r2SCAN+rVV10//rev-vdW-DF2 predicts that the reaction SiH3Cl* → SiH3* + Cl* on Ni/Si-terminated NiSi(111) precovered with 1.3 iPr-amd per nm² (1.54 nm² cell, iPr-amd: N,N'-diisopropylacetamidinate) (remark: the same calculation in rev-vdW-DF2 missed its lab check on clean surfaces' barriers; only an estimate, as no saddle converged) has a reverse reaction barrier with respect to separately adsorbed products of 1.36 eV and an E_TS − E(gas-phase reactant) of -0.47 eV.
optB88-vdW//rev-vdW-DF2 gives the reaction Si3H8* → SiH3SiH2SiH2* + H* on Si-terminated CoSi2(111) precovered with 6.3 CH2CHCH2 per nm² (1.12 nm² cell) (remark: the same calculation in rev-vdW-DF2 missed its lab check on clean surfaces' barriers; the surface itself rearranges; the layer rearranges into a higher form than its reference, and a lower one may exist; an adsorbed state may be short-lived; the barrier may be too high, as the path starts above the reactants' lowest state; the search may have missed a lower arrangement of the layer; a lower path may have been missed; only an estimate, as no saddle converged) a reverse reaction barrier with respect to separately adsorbed products of 0.32 eV.
RPBE//rev-vdW-DF2 predicts that SiH₂I₂(ads) → SiHI₂(ads) + H(ads) on Mo₃Si(110) (Si termination, Br precoverage 7.4 nm⁻²) (1.35 nm² surface supercell) (remark: the layer rearranges into a higher form than its reference, and a lower one may exist; an adsorbed state may be short-lived; only an estimate, as no saddle converged) has a reverse reaction barrier with respect to separately adsorbed products of 0.23 eV.
RPBE//rev-vdW-DF2 gives the reaction Si3H8* → SiH3SiH2* + SiH3* on Si-terminated NbSi2(10-12) precovered with 13.7 Si per nm² (1.53 nm² cell) (remark: the layer has a lower arrangement that the search missed) a reverse reaction barrier with respect to separately adsorbed products of 2.22 eV and an E_TS − E(gas-phase reactant) of 1.45 eV.
r2SCAN+rVV10//rev-vdW-DF2 gives O loss from WOCl₄* to form WCl₄* and O* on the Si-terminated (112) facet of tetragonal-phase WSi₂ already carrying 14.5 Si adatoms per nm² (1.24 nm² surface supercell) (remark: the same calculation in rev-vdW-DF2 missed its lab check on clean surfaces' barriers; the surface itself rearranges; an adsorbed state may be short-lived; the layer rearranges into a lower form than its reference; the barrier may be too high, as the path starts above the reactants' lowest state; the saddle has no imaginary mode on a rigid slab; the search may have missed a lower arrangement of the layer; further bonds break past the saddle) a reverse reaction barrier with respect to separately adsorbed products of 1.92 eV.
RPBE//rev-vdW-DF2 gives the loss of one H atom from adsorbed CH₃CH₂I to the Ir(111) surface, leaving CH₃CHI* and H*, at a CH₂CHCH₂ precoverage of 2.9 per nm² (1.03 nm² surface supercell) (remark: the layer rearranges into a higher form than its reference, and a lower one may exist) a reverse reaction barrier with respect to separately adsorbed products of 0.99 eV and a ΔΔE_TS (covered − clean, each vs. gas phase) of 1.32 eV.
r2SCAN+rVV10//rev-vdW-DF2 predicts that cleavage of SiH₄* into SiH₃* and H* on CoSi(100) with Co/Si termination and 1.9 preadsorbed EtCp per nm² (1.56 nm² surface supercell) (remark: the same calculation in rev-vdW-DF2 missed its lab check on clean surfaces' barriers; the saddle has no imaginary mode on a rigid slab; the saddle is mainly another motion than the bond's breaking; the slab's lower magnetic state isn't used) has a reverse reaction barrier with respect to separately adsorbed products of 0.59 eV and an E_TS − E(gas-phase reactant) of -1.25 eV.
r2SCAN+rVV10//rev-vdW-DF2 predicts that the reaction Al(CH₃)₃* → Al(CH₃)₂* + CH₃* on the Al/Ni termination of NiAl(110) precovered by CH₃ at 7.5 per nm² (0.94 nm² surface supercell) (remark: the same calculation in rev-vdW-DF2 missed its lab check on clean surfaces' barriers; the layer rearranges into a higher form than its reference, and a lower one may exist; an adsorbed state may be short-lived; the layer rearranges into a lower form than its reference; the layer has a lower arrangement that the search missed; the barrier may be too high, as the path starts above the reactants' lowest state; the saddle has no imaginary mode on a rigid slab) has a reverse reaction barrier with respect to separately adsorbed products of 0.95 eV.
r2SCAN+rVV10//rev-vdW-DF2 predicts that the reaction Al(CH3)3* → Al(CH3)2* + CH3* on Al-terminated γ-TiAl(110) precovered with 4.4 N(CH3)2 per nm² (1.37 nm² cell) (remark: the same calculation in rev-vdW-DF2 missed its lab check on clean surfaces' barriers; the layer rearranges into a higher form than its reference, and a lower one may exist; the saddle has no imaginary mode on a rigid slab; the slab's lower magnetic state isn't used) has a reverse reaction barrier with respect to separately adsorbed products of 1.47 eV.
r2SCAN+rVV10//rev-vdW-DF2 gives the reaction H2* → 2 H* on Al-terminated Al3Ta(110) precovered with 10.0 C per nm² (1.4 nm² cell) (remark: the same calculation in rev-vdW-DF2 missed its lab check on clean surfaces' barriers; the surface itself rearranges; the layer rearranges into a lower form than its reference; counts from the reactant's rearranged layer; may include a further rebuilding of the surface; the products may have a lower form, or attract; a lower path may have been missed) a reverse reaction barrier with respect to separately adsorbed products of 1.33 eV.
r2SCAN+rVV10//rev-vdW-DF2 gives the reaction SiH4* + F* → SiH3* + HF* on Si-terminated PtSi(011) (axes b < a < c) precovered with 5.1 F per nm² (1.58 nm² surface supercell) (remark: the same calculation in rev-vdW-DF2 missed its lab check on clean surfaces' barriers; the barrier may be too high, as the path starts above the reactants' lowest state) a reverse reaction barrier with respect to separately adsorbed products of 1.59 eV and a ΔΔE_TS (covered − clean, each vs. gas phase) of 1.21 eV.
optB88-vdW//rev-vdW-DF2 predicts that the reaction H2* → 2 H* on Si-terminated IrSi(011) (axes b < a < c) precovered with 15.3 Si per nm² (1.57 nm² surface supercell) (remark: the same calculation in rev-vdW-DF2 missed its lab check on clean surfaces' barriers; the surface itself rearranges; the layer is metastable) has a reverse reaction barrier with respect to separately adsorbed products of 2.35 eV.
RPBE//rev-vdW-DF2 predicts that the reaction SiCl* + H* → HCl* + Si* on Si-terminated tetragonal MoSi2(112) precovered with 14.5 O per nm² (1.24 nm² surface supercell) (remark: the surface itself rearranges; the layer rearranges into a higher form than its reference, and a lower one may exist; the layer has a lower arrangement that the search missed; the barrier may be too high, as the path starts above the reactants' lowest state; may include a further rebuilding of the surface) has a reverse reaction barrier with respect to separately adsorbed products of 2.18 eV.
r2SCAN+rVV10//rev-vdW-DF2 predicts that the reaction Ir(CO)* → Ir* + CO* on Al/Ir-terminated IrAl(110) precovered with 6.8 Al(CH3) per nm² (1.02 nm² cell) (remark: the same calculation in rev-vdW-DF2 missed its lab check on clean surfaces' barriers; the layer rearranges into a higher form than its reference, and a lower one may exist; the barrier may be too high, as the path starts above the reactants' lowest state) has a reverse reaction barrier with respect to separately adsorbed products of 0.84 eV.
optB88-vdW//rev-vdW-DF2 gives the reaction HCOOH* → HCO* + OH* on Ru(0001) precovered with 2.5 acac per nm² (1.59 nm² cell, acac: acetylacetonate) (remark: the same calculation in rev-vdW-DF2 missed its lab check on clean surfaces' barriers; an adsorbed state may be short-lived) a reverse reaction barrier with respect to separately adsorbed products of 0.95 eV.
RPBE//rev-vdW-DF2 predicts that the reaction SiH2I2* → SiH2I* + I* on Ru/Si-terminated CsCl-type RuSi(110) precovered with 14.4 Si per nm² (0.97 nm² cell) (remark: the surface itself rearranges) has a reverse reaction barrier with respect to separately adsorbed products of 1.56 eV.